DFT results

We ran r²SCAN on a Sn dopant on a Ta site (site 1 of 2) in MoTa2HfC4 (I-4m2) (10% Sn doping) and found that its density of states within about 0.4 eV of the Fermi level is 0.322 states/eV per atom.
When the Zn2HgS3(100) surface (Imm2) (film thickness 5.8 Å) is calculated with PBEsol, the electron affinity is 4.1 eV.
We ran r²SCAN on Sn3AlZr5 (P6_3/mcm) and found that its density of states within about 0.4 eV of the Fermi level is 0.619 states/eV per atom.
When a Co dopant on a Sn site in ordered chalcopyrite zinc tin phosphide (1 of 8 replaced) is calculated with r²SCAN, the net spin moment of the cell is 0.997 μB and the largest spin moment on one atom is 1.271 μB.
We ran PBEsol on the CoFe4Zr5(110) surface (P4/mmm) (film thickness 8.8 Å) and found that its density of states within about 0.2 eV of the Fermi level is 0.944 states/eV per atom and its largest spin moment on one atom is 1.048 μB.
When NiUSrBaO6 (F-43m) is calculated with r²SCAN, the shear modulus (Hill average) is 56.80 GPa, the Young's modulus (Hill average) is 148.8 GPa, the highest zone-centre vibration of the computed cell is 742.7 cm⁻¹, the largest spin moment on one atom is 1.608 μB, the Poisson's ratio (Hill average) is 0.309 and the longitudinal speed of sound in a polycrystal is 5.311 km/s.
When a Na dopant on a Zr site in Zr2Ti4C5 (C2/m) (1 of 6 replaced) is calculated with optB88-vdW (remark: doubtful: it includes the strain energy of another functional's geometry), the substitution energy is 3.8 eV.
We ran PET-OMat-S (machine-learned potential) on the (101) surface of Mg5Ag4Cu (P4/mmm) (12.6 Å film) and found that its surface energy is 1.0 J/m².
When the Al7Ti3(110) surface (C2/m) (film thickness 15.0 Å) is calculated with r²SCAN, the surface energy is 1.8 J/m².
We ran r²SCAN on the Bi2Sb2Te3(11-20) surface (R-3m) (film thickness 10.9 Å) and found that its mean distance to the nearest neighbour is 2.907 Å, its distance between the film's outermost nuclei is 8.781 Å and its shortest distance between two atoms is 2.755 Å.
When a neutral vacant In site (site 3 of 3) in Ga3In3Sc2N8 (P3m1) (48-atom simulation cell) is calculated with HSE06, the theoretical widest gap near the Fermi level is 0.712 eV, the theoretical gap between filled and empty levels is 0.712 eV, the net spin moment of the cell is 3 μB and the largest spin moment on one atom is 0.752 μB.
When a neutral vacant S site (site 2 of 4) in ReNb2TaS8 (Imm2) (24-atom simulation cell) is calculated with HSE06, the density of states within about 0.4 eV of the Fermi level is 0.166 states/eV per atom.
When a neutral vacant Cu site (site 2 of 3) in Cu4Te2S (P2_1/m) (28-site supercell, all Δμ = 0 relative to the elemental phases) is calculated with PET-OMat-S (machine-learned potential), the formation energy is 0.5 eV.
When a neutral H interstitial in YScAs2O8 (I-4m2) (36-atom cell) is calculated with LDA, the net spin moment of the cell is 1 μB and the largest spin moment on one atom is 0.232 μB.
We ran PBEsol+D3 on the K5H3F2(010) surface (C2/m) (film thickness 7.7 Å) (remark: doubtful) and found that its theoretical band gap is 3.3 eV.
When InAgCa2Se4 (I-42m) is calculated with PBEsol, the bulk modulus is 42 GPa.
When a neutral vacant Ca site in CaSrBa2O4 (P2/m) (32-atom simulation cell) is calculated with DSH, the theoretical widest gap near the Fermi level is 2.419 eV, the theoretical gap between filled and empty levels is 0.577 eV, the net spin moment of the cell is 2 μB and the largest spin moment on one atom is 0.509 μB.
We ran LDA+U on CuMgSrF8 (Cm) (remark: doubtful: it includes the strain energy of another functional's geometry) and found that its energy of mixing from Mg2CuF8 and Sr2CuF8 in the C2/m structure is 27.66 meV/atom.
We ran MACE-MPA-0 (machine-learned potential) on NbTa3Zn2N8 (R-3m) and found that its elastic Debye temperature is 468.1 K.
When Br substituting for S in AgCu2TiS4 (I-42m) (1 in 16) is calculated with r²SCAN-L, the density of states within about 0.4 eV of the Fermi level is 0.629 states/eV per atom.
When an Y dopant on a La site in LaCaNaF6 (P3) (1 of 6 replaced) is calculated with HSE06, the theoretical widest gap near the Fermi level is 9.565 eV and the theoretical gap between filled and empty levels is 9.565 eV.
We ran SCAN+rVV10 on Hg substituting for Zn (site 6 of 8) in Zn8S5Te3 (P3m1) (1 in 32) (remark: doubtful: it includes the strain energy of another functional's geometry) and found that its substitution energy is 1.4 eV.
When Ge substituting for As (site 1 of 6) in GaAlAs2 (P1) (1 in 12) is calculated with PBEsol, the lattice constant a is 4.022 Å, the lattice constant b is 6.912 Å, the lattice constant c is 10.66 Å, the mean distance from the doped site to its 4 nearest neighbours is 2.446 Å and the change in volume per atom is 0.301 %.
When Sc6Ir3RhCu2 (Cm) is calculated with PBEsol, the formation energy is -0.8 eV per atom.